At the DD-RSH-CAM level, the P(W) defect in 2H-tungsten diselenide (P63/mmc, No. 194) shows a zero phonon line (electron capture at charge 0) of 0.97 eV, a relaxation energy (electron capture at charge 0) of 0.04 eV, an emission peak if radiative (electron capture at charge 0) of 0.93 eV and an emission width at 300 K (electron capture at charge 0) of 0.11 eV. According to HSE06, N on S's site in Nd2Ti2O5S2 (I4/mmm) (remark: further charges may be stable; 4f levels left out) has a transition level above valence band (0/-1) of 0.17 eV and a transition level below conduction band (0/-1) of 1.85 eV. At the DD-RSH-CAM level, the V(O) defect in strontium gallium tantalate (I4/m, No. 87) (4e (0, 0, 0.25)) (remark: further charges may be stable) shows a transition level above valence band (-1/-2) of 5.88 eV and a transition level below conduction band (-1/-2) of 1.10 eV. At the r2SCAN with HSE06 band edges level, the Zr(Pr) defect in Pr4Ga2O9 (P21/c, No. 14) (4e (0.47, 0.59, 0.19)) shows a unpaired electrons outside 4f shells (charge +1) of 0.00 and a unpaired electrons outside 4f shells (charge 0) of 1. At the r²SCAN level, a (001)-oriented La2W2O9 surface (P-1, No. 2) (top layer O, then O and O, from the bulk band edges) shows an ionization potential of 7.44 eV. According to r2SCAN with HSE06 band edges, the Ti(Ta) defect in aluminum tantalate (I41md, No. 109) (remark: further charges may be stable) has a zero phonon line (electron capture at charge 0) of 3.38 eV, a relaxation energy (electron capture at charge 0) of 1.45 eV, a mean phonon energy (electron capture at charge 0) of 61 meV, a lower bound on the Huang Rhys factor (electron capture at charge 0) of 23.5, a classical barrier to nonradiative capture (electron capture at charge 0) of 0.65 eV and an emission peak if radiative (electron capture at charge 0) of 1.93 eV. At the r2SCAN+rVV10 level, a (01-1)-oriented Au2Sb3Xe2F19 surface (P-1, No. 2) (top layer a half-occupied layer of F, then F, a half-occupied layer of F and Sb) shows an outer atoms move out from slab middle (F) of -0.03 Å. At the r2SCAN with HSE06 band edges level, F vacancy in SrMgSbF (P4/nmm) shows a unpaired electrons (charge +1) of 0.00 and a unpaired electrons (charge 0) of 1. According to r²SCAN, a neutral S vacancy in GaNb4S8 (F-43m) (site 16e at 0.13 0.13 0.13, S-rich) has a unrelaxed formation energy of 3.96 eV. According to r2SCAN with HSE06 band edges, the V(Cu) defect in La3CuO2S3 (Pnma, No. 62) (growth conditions most conducive to defect formation) (remark: further charges may be stable) has a formation energy with Fermi level in mid gap of 0.05 eV. At the r²SCAN level, a (11-21)-oriented LiEu4(CN2)3I3 surface (P63/mmc, No. 194) (top layer N, then C (out of LiC3) and N, from the bulk band edges) shows an ionization potential of 2.87 eV. At the r²SCAN level, the (103) surface of Sr3V2H2O5 (Immm) (ending in H over O, Sr and VO, from the bulk band edges) shows an electron affinity of 2.46 eV. At the r²SCAN level, a (10-1)-oriented lanthanum zinc pentaborate surface (P21/c, No. 14) (top layer O, then O, B (out of BO2), 2 O (out of BO2), O, B, BO, Zn, B and LaO3) shows a surface energy of 0.93 J/m². According to r2SCAN+U, a (110)-oriented Sr2CoSi2O7 surface (P-421m, No. 113) (top layer a half-occupied layer of Co, then 2 O, from the bulk band edges) has an electron affinity of 1.38 eV. According to r2SCAN with HSE06 band edges, the Al(i) defect in Al7BN8 (Cm, No. 8) (growth conditions most conducive to defect formation) has a formation energy with Fermi level in mid gap of 2.25 eV. At the r²SCAN level, a (110)-oriented Gd4Ru6O19 surface (I23, No. 197) (top layer O (out of GdO3), then Ru and, on the other side, top layer O, then O, GdO2 (out of GdO3) and Ru) shows a mean surface energy of 1.27 J/m² and a mean tensile surface stress averaged over directions of 0.2 N/m. According to r2SCAN with HSE06 band edges, F on O's site in Ag6SiO4(SeO4) (I41/amd) (site 16h at 0 0.06 0.82, in equilibrium with the phases into which the crystal would decompose) (remark: further charges may be stable) has a formation energy with Fermi level in mid gap of 0.93 eV. According to r²SCAN, ScC (Pnma) has a nearest neighbours (C–C) of 1.57 Å and a nearest neighbours (Sc–C) of 2.28 Å. At the HSE06 level, a (100)-oriented YZr2F11 surface (Ibam, No. 72) (top layer F (out of ZrF), then 2 F, Zr (out of ZrF) and 2 F, from the bulk band edges) shows an electron affinity of 4.26 eV. According to r2SCAN+rVV10 with HSE06 band edges, Sb on Te's site in ZrGeTe4 (Cmc21) (site 4a at 0 0.48 0.47, in the growth that favours it most) has a formation energy with Fermi level in mid gap of 0.61 eV. At the r2SCAN+rVV10 with HSE06 band edges level, the Si(Ga) defect in InGaAlSb3 (Imm2, No. 44) (growth conditions most conducive to defect formation) shows a formation energy with Fermi level at valence band top (charge +1) of 0.36 eV, a formation energy with Fermi level at valence band top (charge 0) of 1.30 eV and a formation energy with Fermi level at valence band top (charge -1) of 2.54 eV. At the r²SCAN level, a (10-1)-oriented Ni7Si8 surface (P2/m, No. 10) (top layer Ni, then Ni2Si2 and, on the other side, top layer Ni2Si2, then 2 Si) shows a mean surface energy of 1.82 J/m² and a mean tensile surface stress averaged over directions of 0.7 N/m. At the r2SCAN+rVV10 level, the neutral V(Ca) defect in Sr2CaP4 (Fdd2, No. 43) (Ca-rich) shows a formation energy of 4.71 eV. At the r2SCAN+rVV10 level, a (101)-oriented Pb2(HF2)(PF6)F2 surface (P-1, No. 2) (top layer Pb, then F) shows an empty surface states below conduction bottom of 0.15 eV and a tensile surface stress averaged over directions of -0.1 N/m.